Computed values

MgCdO2 (magnesium cadmium oxide) in #160 by GGA-PBEsol => calculated minimum direct band gap 0.695 eV
PdIn2F6 in Fm-3m by DFT-LDA (remark: without LO-TO splitting) => highest optical phonon frequency at Γ 583 cm^-1
PtNiGa intermetallic in #194 by MACE-MPA-0 (machine-learned potential) => C44 36.20 GPa, Poisson's ratio νH in the Hill approximation 0.371, speed of sound (longitudinal, polycrystalline) 4.421 km s⁻¹, S-wave velocity of the polycrystalline material 2.003 km s⁻¹, θD from the mean sound velocity 281.8 K
RbCdP in P4/nmm by r²SCAN => mean atomic volume 27.7 Å3/atom
ScTiNO2 in #24 by HSE => calculated bandgap energy 2.53 eV
LaPd2Au intermetallic in #166 by BEEF-vdW => calculated bandgap energy 0.00 eV
La3YAs4 in Cmmm, on the lattice of La3YSb4 by vdW-DF2 => calculated minimum direct band gap 0.304 eV
Ga2SnS (gallium tin sulfide) in #122 by TM => mean atomic volume 24.6 Å3/atom